Simulation summary

| crystal | symmetry | system | method | remark | result |
|---|---|---|---|---|---|
| AlN (wurtzite), Mg content 16.7% and Si content 16.7% of cation sites | - | (0001) film, ε_xx = ε_yy = -1%, single SQS cell (Al32Mg8Si8N48) | r2SCAN+rVV10 | this method missed its lab check | high-frequency dielectric constant perpendicular to the c axis 4.21; electronic dielectric constant along [0001] 4.42 |
| the fcc Cu(001) / bcc W(001) junction | - | listed from the bottom up, matched at 8:5 surface cells, strained by up to 0.5%, each crystal's close-packed rows turned from the last one's by 18° | r2SCAN + Landauer transport | this method missed its lab check; an idealized interface; it has moments that may be an artifact | RA product 1.30 fΩ m²; mean electron reflection probability for incidence from the lower Cu 61.1 %; ⟨R⟩ for electrons impinging from the top W lead 51.3 %; G/A (Landauer) 0.4328 ×10¹⁵ S/m² |
| antipolar orthorhombic (Pbca) ZrO2 with Dy on 12.5% of the cation sites and compensating vacancies on 3.12% of the O sites | - | stress-free, one quasi-random Zr28Dy4O62 cell | r2SCAN+rVV10 | - | V per cation 34.52 Å³ |
| amorphous In-Zn-O with In:Zn = 5:1 | - | Zn atom (bonded to 4 O at 1.86 to 2.05 Å), undefected host, quenched structure no. 2 | r2SCAN with semicore states | such values missed their lab check; a learned potential made the glass | ⁶⁷Zn quadrupolar coupling constant C_Q 29.5 MHz |
| gas-phase dissociative electron attachment e⁻ + ZrCl3(NHtBu) → ZrCl3⁻ + NHtBu | - | - | B2GP-PLYP-D3(BJ)//ωB97X-D3(BJ) | not checked against measurements; a ground state's spin is unsure; spin-contaminated | thermochemical reaction threshold ΔE(0 K) 3.00 eV |
| zinc-blende GaP | - | - | PBEsol | - | direction-independent on-site spring constant k of gallium 10.6 eV/Å² |
| surface reaction Ti(CH3)(NH2)Cl3_ads → Ti(CH3)(NH)Cl3_ads + H_ads on TiN(100), N/Ti termination | - | - | RPBE//rev-vdW-DF2 | - | barrier height from the adsorbed reactant to the transition state 1.42 eV |
| a-SiCN:H with 39 at.% H (modeled as Si36N22C28H54) | - | one HCl molecule | r2SCAN+rVV10 | not checked against measurements; the glass is a bond-switching model; for the intact gas, which may also react with the glass | solution energy E_sol at the lowest-energy site (gas-phase reference, negative = bound, median over 5 simulation cells) -0.47 eV; median solution energy over 5 cells with zero-point correction (most favourable site in each, relative to the free gas, negative if bound) -0.43 eV |
| gaseous BeF2 | - | name: beryllium difluoride | ωB97X-D3(BJ) | - | Be–F interatomic distance (central atom to ligand) 1.386 Å; ∠F–Be–F 180 degrees |
| diamond cubic Si | Fd-3m | substitutional selenium impurity, charge state +1, 1 unpaired electron | HSE06 (partly with r2SCAN force constants) + T-matrix | not checked against measurements; leaves out scattering by the defect's spin or reorientation; from a small supercell, whose images affect the defect strongly | resonance frequency for phonon scattering 3.0 THz |
| elementary step RuO3(OH)* + * → RuO3* + OH* on Ru(0001) | - | - | RPBE//rev-vdW-DF2 | the top lies below the separated reactants or products | barrier height from the adsorbed reactant to the transition state -0.21 eV |
| dissociation of adsorbed cyclo[C(CH2CH3)(SiH3)CHCHCHCH] into adsorbed EtCp and SiH3 on the Si-terminated (111) surface of CoSi2 | - | - | RPBE//rev-vdW-DF2 | the reactant is unbound in this method, so this means little | barrier height from the adsorbed reactant to the transition state 0.83 eV |
| amorphous Si3N4 with 4.3 NH2 and 4.3 NH per nm² | - | reaction N-H* + MoO2(acac)2 → N-MoO2(acac)* + Hacac (MoO2(acac)2 = bis(acetylacetonato)dioxomolybdenum) at a full inhibitor layer of acetylacetone (enol) (bound by Hacac + NH2* → C5H7O2* + NH3; 3.4 per nm²), less one molecule per cell,, 1.16 nm² cell, gas at 10 Pa | transition-state theory on optB88-vdW//r2SCAN+rVV10 | not checked against measurements; its edge-sharing tetrahedra may be unusually reactive; one patch of a glass that a learned potential made; the slab has a lower form; with estimated vibrations | log10 of the reverse rate constant in s⁻¹ at 250 °C 3.9; log10 of the reaction probability at 250 °C -14.0 |
| amorphous In-Ga-Zn oxide (In:Ga:Zn = 4:1:1) | - | In atom (bonded to 6 O; 3.88 Å from the defect) at an O vacancy (charge +2; the missing O was bonded to 4 In; nearest metals In at 2.3 Å, In at 2.3 Å, In at 2.5 Å, In at 2.6 Å and Ga at 3.7 Å) | LAK on r2SCAN geometries | such values missed their lab check, which had only other elements; a learned potential made the glass | C_Q(¹¹⁵In) 269 MHz |
| SiCl4 on clean InAs(110) | - | molecular adsorbate, areal density 0.64 nm⁻² | ωB97M-V//r2SCAN+rVV10 | the same calculation in r2SCAN+rVV10 missed its lab check; at best metastable, as a reacted form is lower in r2SCAN+rVV10 | binding energy to the surface (negative if bound) -0.60 eV |
| dissociative electron ionisation of an isolated SiF3(OCH2CF3) molecule giving neutral SiF2(OCH2CF3), F⁺ and 2 outgoing electrons | - | - | ωB97M-V//ωB97X-D3(BJ) | not checked against measurements | thermochemical reaction threshold ΔE(0 K) 24.45 eV |
| clean Ge(001)-(2×1) | - | reaction Si2H6(g) → Si2H5* + H* (dissociative adsorption; Si2H5 goes to the Sn atom and H to the Ge atom) at neighbouring atoms of two dimers in one row (bare Ge and bare Sn), surface cell area 2.56 nm² | RPBE//r2SCAN+rVV10 | not checked against measurements | binding energy before reaction (negative if bound) 0.41 eV; reaction energy relative to the separated reactants -0.21 eV |
| gas-phase protolysis CoCp2 + HCl → CoCpCl + CpH | - | - | PW6B95-D3(BJ) on a saddle from the learned potential OrbMol-v2 | not checked against measurements; DFT didn't confirm this saddle | transition-state electronic energy relative to the separated reactants (quartet path) 43.5 kJ/mol |
| CuAl2 | I4/mcm | V_Cu–Br complex, Br with 6 Al and 2 Cu neighbors, one Al having left its site to become an antisite on the Cu sublattice | PBEsol on rescaled r2SCAN geometries | not checked against measurements; the small cell strains the interstitial, raising its energy | vacancy trapping energy of interstitial bromine neglecting zero-point energy (positive when trapping is favorable) 1.13 eV; E_b(Br–vacancy) for interstitial Br (positive = bound, incl. r²SCAN ZPE) 1.14 eV |
| cyclo[C(CH2CH3)(SiH3)CHCHCHCH](ads) → cyclo[C(CH2CH3)(SiH2)CHCHCHCH](ads) + H(ads) over Si-terminated NiSi2 (111) | - | - | harmonic transition-state theory on optB88-vdW//rev-vdW-DF2 | the same calculation in rev-vdW-DF2 missed its lab check on barriers | log10 k_f(200 °C) in s⁻¹ 2.4; log10 k_f(300 °C) in s⁻¹ 4.5; log10 k_f(400 °C) in s⁻¹ 6.0; log₁₀(k_−1/s⁻¹), reverse step, per site with θ = 1 for each reacting adsorbate, T = 300 °C -0.6; log10 of the reactive sticking probability at 300 °C -6.0 |
| gas-phase ion-pair dissociation e⁻ + SeBr(NH2) → Se(NH2)⁺ + Br⁻ + e⁻ | - | - | ωB97M-V//ωB97X-D3(BJ) | not checked against measurements; spin-contaminated | thermochemical reaction threshold ΔE(0 K) 7.30 eV |
| the gas-phase reaction Co(CO)2(NO)(NMe3) → Co(CO)(NO)(NMe3) + CO | - | - | ωB97M(2)//PBE0-D3(BJ) | this method missed its lab check; the functionals disagree widely | BDE at 298 K 187.7 kJ/mol |
| the reaction MoF6* + Al* → MoF5* + AlF* on Mo(110) | - | - | harmonic transition-state theory on optB88-vdW//rev-vdW-DF2 | the same calculation in rev-vdW-DF2 missed its lab check on barriers; the barrier may be too low, as DFT didn't follow the whole path | log₁₀(k_−1/s⁻¹), reverse step, per site with θ = 1 for each reacting adsorbate, T = 300 °C -10.4 |
| clean surface of InGaZnO4 in the amorphous phase | - | surface O atom (bonded to Ga, and to Si of the adsorbate; 0.5 Å below the adsorbate-free surface's top heavy atom) beside reacted Si2Cl6 (split into Cl5Si2 (on O and Zn) and Cl (on Ga)), θ = 0.86 nm⁻² | HSE06 ΔSCF on r2SCAN+rVV10 geometries | its lab check passed, but had no case like this; one small patch, and a learned potential made the glass; other products may be lower | O 1s core ionization energy (relative to the vacuum level of the surface with no adsorbate, calibrated using one experimental peak) 537.14 eV; O 1s chemical shift referenced to the substrate's own O 1s line 1.09 eV |
| one Au adatom on freestanding intact graphene with the in-plane lattice expanded by 6% biaxially | - | - | r2SCAN+rVV10 | this method missed its lab check | binding energy at the global-minimum site with respect to the free atom, positive if bound 0.66 eV; transition-state energy for penetration relative to the free atom 7.04 eV; energy at the most stable site relative to bulk Au 3.15 eV; E_f of the penetration transition state (μ_Au = bulk Au) 10.86 eV |
| isolated Al adatom at the A-type step (square microfacet) of Cu(111) | - | - | transition-state theory on PBEsol with r2SCAN+rVV10's prefactor | the same calculation in r2SCAN+rVV10 missed its lab check on barriers; only a scale, as the barrier is under 3 kT | k_terrace per path for hopping (T = 25 °C) 5.3e+11 s⁻¹; k_terrace per path for hopping (T = 100 °C) 7.4e+11 s⁻¹; k_terrace per path for hopping (T = 250 °C) 1.1e+12 s⁻¹; k_terrace per path for hopping (T = 400 °C) 1.3e+12 s⁻¹ |
| non-crystalline In–Ga–Zn oxide with [In]:[Ga]:[Zn] = 4:2:3 | - | O atom (bonded to 1 In and 2 Ga; 3.75 Å from the defect) at an O vacancy holding one H (charge +1; as H on metal; the missing O was bonded to 3 In; nearest metals In at 2.0 Å, In at 2.2 Å, In at 2.2 Å, Ga at 3.0 Å and Zn at 3.1 Å) | LAK on r2SCAN geometries | such values missed their lab check; a learned potential made the glass | C_Q (e²qQ/h) of ¹⁷O 4.48 MHz |
| the gas-phase reaction CH3CH2NHCH3 → CH3NHCH2 + CH3 | - | - | a collision-limit estimate on ωB97M(2)//PBE0-D3(BJ) with Lindemann falloff | not checked against measurements | log10(k_max / s⁻¹) at 300 °C in 100 Pa N2, with k_max an upper bound on the rate constant -12.6 |
| the reaction SiCl2I2* → SiClI2* + Cl* on Si-terminated NbSi2(10-12) | - | - | rev-vdW-DF2 | not checked against measurements | reaction energy with each species adsorbed separately -1.45 eV |
| GeBr4(s) | - | crystal of discrete molecules packed in P21/c, 4 f.u. in the primitive cell | rev-vdW-DF2 | this method missed its lab check on differences between like compounds | ΔZPVE (solid → vapor) -1.2 kJ/mol |
| NiAl | Pm-3m | free-standing (100) slab, 0.72 nm thick,, 5-atomic-layer slab, Al termination on both surfaces, ordered O overlayer adsorbed on the upper one at a coverage of 6.1 atoms/nm², 300 K, current ∥ [010] | PBEsol on rescaled r2SCAN geometries | not checked against measurements | ballistic conductance per unit width at E − E_F = -0.2 eV 7.64 G₀/nm; ballistic conductance per unit width at E − E_F = -0.1 eV 7.37 G₀/nm; ballistic conductance per unit width at E − E_F = +0.1 eV 8.76 G₀/nm; ballistic conductance per unit width at E − E_F = +0.2 eV 8.61 G₀/nm |
| monoclinic HfO2 | P2_1/c | interstitial gold, total spin moment of 1 μB in the +2 charge state and 0 μB in the +1 charge state | DD-r2SCAN | one charge is never the lowest (negative U); one vibration describes it poorly; the host also self-traps holes; such barriers missed their lab check, and real ones can be far lower | classical hole-capture energy barrier from the crossing of the configuration-coordinate curves, initial charge +1 0.34 eV; Marcus activation energy for hole capture by the defect in charge state +1 0.08 eV |